Simulation summary

When boron on the nitrogen site (site 2 of 2) in orthorhombic AgC4N3 (Ima2) (with 16.7% boron) is calculated with evGW0@r2SCAN (remark: doubtful), the calculated maximum gap around the Fermi energy is 3.155 eV.
When rhenium on the lead site in tetragonal PbTiO3 (P4mm) (1 out of 8) is calculated with PBEsol+U, the calculated maximum gap around the Fermi energy is 0.754 eV and the calculated energy gap between occupied and unoccupied states is 0.325 eV.
We ran HSE on nitrogen on the oxygen site (site 2 of 4) in monoclinic LiBaPO4 (1 out of 24) and found that its calculated maximum gap around the Fermi energy is 3.018 eV, its calculated energy gap between occupied and unoccupied states is 2.545 eV, its net μ_spin per cell is 1 Bohr magnetons and its largest local spin magnetic moment μ_spin is 0.549 Bohr magnetons.
We ran r2SCAN50 on rhombohedral palladium lead fluoride PdPbF6 (R-3m) and found that its calculated maximum gap around the Fermi energy is 6.437 eV and its calculated energy gap between occupied and unoccupied states is 6.437 eV.
We ran HSE on cadmium on the silver site in tetragonal BaAgTeF (P4/nmm) (with 25% cadmium) (remark: doubtful: a missing or small moment may come from starting with too little spin, or none) and found that its calculated maximum gap around the Fermi energy is 1.838 eV, its net μ_spin per cell is 0.000 Bohr magnetons and its largest local spin magnetic moment μ_spin is 0.000 Bohr magnetons.
When a neutral selenium monovacancy (next to 1 Cd and 3 Mg) in monoclinic Mg2Cd5Se2Te5 (Cm) (42-atom supercell) is calculated with M05-2X, the calculated maximum gap around the Fermi energy is 3.737 eV and the calculated energy gap between occupied and unoccupied states is 3.737 eV.
We ran HSE on tellurium on the antimony site (site 2 of 3) in triclinic Ga3AlAsSb3 (P1) (1 out of 12) and found that its calculated maximum gap around the Fermi energy is 0.311 eV and its calculated energy gap between occupied and unoccupied states is 0.000 eV.
We ran GAM on Ti substituting for Sc in Ba2Sc2O5 (P4/mmm) (1 in 8) and found that its calculated maximum gap around the Fermi energy is 1.277 eV and its calculated energy gap between occupied and unoccupied states is 0.000 eV.
We ran HSE on As substituting for N (6-fold site) in Sr2BN2F (Pnma) (1 in 16) and found that its calculated maximum gap around the Fermi energy is 3.389 eV and its calculated energy gap between occupied and unoccupied states is 3.389 eV.
We ran GW (G0W0 from r2SCAN) on tellurium on the sulfur site (next to 2 Sn and 1 Zr) in monoclinic ZrSn3S4Se4 (C2/m) (1 out of 8) and found that its calculated maximum gap around the Fermi energy is 0.558 eV and its calculated energy gap between occupied and unoccupied states is 0.558 eV.
When silicon on the phosphorus site in triclinic In2GaPAs2 (P1) (1 out of 6) is calculated with r²SCAN, the calculated maximum gap around the Fermi energy is 0.531 eV and the calculated energy gap between occupied and unoccupied states is 0.000 eV.
We ran HSE on Tc substituting for Re in RbReO4 (I41/a) (1 in 8) and found that its calculated maximum gap around the Fermi energy is 5.431 eV and its calculated energy gap between occupied and unoccupied states is 5.431 eV.
We ran GW (G0W0 from HSE06) on iridium on the rhodium site in tetragonal cadmium rhodium oxide CdRh2O4 (I41/amd) (1 out of 8) and found that its calculated maximum gap around the Fermi energy is 2.388 eV and its calculated energy gap between occupied and unoccupied states is 2.388 eV.
We ran r2SCANh on F substituting for O (2-fold site) in GdSeO3Cl (Pnma) (1 in 12) (remark: doubtful) and found that its calculated maximum gap around the Fermi energy is 2.196 eV.
We ran rVV10 on antimony on the selenium site (site 3 of 3) in hexagonal ordered WSe1.5Te0.5 (P-6m2) (1 out of 18) and found that its calculated maximum gap around the Fermi energy is 0.491 eV and its calculated energy gap between occupied and unoccupied states is 0.000 eV.
When niobium on the titanium site in cubic TiSiO4 (F-43m) (1 out of 4) is calculated with GGA-PBEsol, the calculated maximum gap around the Fermi energy is 3.974 eV and the calculated energy gap between occupied and unoccupied states is 0.000 eV.
When a neutral sodium monovacancy in monoclinic rubidium sodium platinum arsenide RbNaPtAs2 (C2/c) (30-atom supercell) is calculated with r²SCAN, the calculated maximum gap around the Fermi energy is 0.961 eV and the calculated energy gap between occupied and unoccupied states is 0.000 eV.
When chlorine on the bromine site (site 1 of 5) in monoclinic cesium hafnium bromide CsHf2Br9 (P2/c) (with 2.78% chlorine) is calculated with r2SCAN0, the calculated maximum gap around the Fermi energy is 5.254 eV and the calculated energy gap between occupied and unoccupied states is 5.254 eV.
We ran DD-PBE0 on monoclinic Ge7S2Se2Te3 (Cm) and found that its calculated maximum gap around the Fermi energy is 0.483 eV and its calculated energy gap between occupied and unoccupied states is 0.483 eV.
We ran DD-RSH-CAM on a neutral chlorine monovacancy in tetragonal RbCl2F (P4/mmm) (32-atom supercell) and found that its calculated maximum gap around the Fermi energy is 5.545 eV, its calculated energy gap between occupied and unoccupied states is 5.545 eV, its net μ_spin per cell is 1 Bohr magnetons and its largest local spin magnetic moment μ_spin is 0.568 Bohr magnetons.
When a neutral chlorine monovacancy (site 2 of 2) in tetragonal Fr2AsCl5 (I4mm) (32-atom supercell) is calculated with GGA-PBEsol, the calculated maximum gap around the Fermi energy is 1.740 eV and the calculated energy gap between occupied and unoccupied states is 0.805 eV.
We ran DD-r2SCANH on trigonal yttrium silver sulfide YAgS2 (P3m1) and found that its calculated maximum gap around the Fermi energy is 3.519 eV and its calculated energy gap between occupied and unoccupied states is 3.519 eV.
When thallium on the indium site (site 1 of 2) in triclinic copper zinc indium sulfide Cu2ZnIn2S5 (P1) (1 out of 8) is calculated with CAM-B3LYP (remark: doubtful), the calculated maximum gap around the Fermi energy is 3.764 eV.
When bismuth on the lead site in rhombohedral lanthanum lead titanium oxide La2PbTiO6 (R3) (1 out of 4) is calculated with EV93 (remark: doubtful), the calculated maximum gap around the Fermi energy is 1.174 eV.